Calculated properties

At the PBEsol on r²SCAN geometries level, a Li dopant on an Al site (Li$_\text{Al}$) in Ru$_{2}$Al$_{3}$ (I4/mmm) (the lowest of the inequivalent sites, rich limits set by the pure elements or spontaneous vacancies, ignoring other compounds) (remark: not checked against measurements) shows a solution energy (Ru-rich, Li from bulk Li) of 0.40 eV and a solution energy (Al-rich, Li from bulk Li) of 1.52 eV.
According to r2SCAN meta-GGA, a Na dopant on a Ti site (Na$_\text{Ti}$) in dititanium nitride (P4$_{2}$/mnm) (remark: not checked against measurements) has a solution energy (against bulk Na and bulk Ti) of 3.72 eV.
At the PBEsol on rescaled r²SCAN geometries level, I at an interstitial site (I$_\text{i}$) in trinickel aluminide (Pm-3m) (most stable site, I taken from HI with release of H2) (remark: not checked against measurements; run without spin, though r2SCAN would give the crystal moments; the lowest interstitial has a host atom off its site, which may take a high barrier to reach; in the undisturbed crystal it would dissolve less, bind to vacancies much more strongly and perhaps move faster; the small cell strains the interstitial, raising its energy) shows a solution energy (without zero-point energy) of 5.87 eV and a solution energy (with zero-point energy from r2SCAN) of 5.89 eV.
According to PBEsol on r²SCAN geometries, a Sn dopant on a Mo site (Sn$_\text{Mo}$) in molybdenum monocarbide (P-6m2) (remark: not checked against measurements) has a solution energy (against bulk Sn and bulk Mo) of 5.32 eV.
At the rev-vdW-DF2 on r²SCAN+rVV10 geometries level, one He atom in non-crystalline Y$_{2}$O$_{3}$ (at one cell's lowest site, centred 2.35 Å from the nearest atom of the undisturbed glass, closest contact He to Y 2.45 Å) (remark: not checked against measurements; a learned potential made the glass) shows a solution energy (from the free gas, negative if bound) of 0.31 eV.
According to r²SCAN+rVV10 on r²SCAN geometries, an added Ni atom in a-SiOCN (11% H) (charge +1, Fermi level at mid-gap, mean over cells' lowest sites) (remark: not checked against measurements; the glass is a bond-switching model) has a solution energy (against bulk Ni) of 2.37 eV and a solution energy (against a free Ni atom) of -2.48 eV.
According to r2SCAN meta-GGA, Ca on Ti's site in Ti3SiC2 (P63/mmc) (the lowest of the inequivalent sites) (remark: not checked against measurements) has a solution energy (against bulk Ca and bulk Ti) of 2.96 eV.
According to r2SCAN meta-GGA, a Mg dopant on a Ti site (Mg$_\text{Ti}$) in Ti$_{2}$CN (I4$_{1}$/amd) (an ordered alloy) (remark: not checked against measurements) has a solution energy (against bulk Mg and bulk Ti) of 2.54 eV.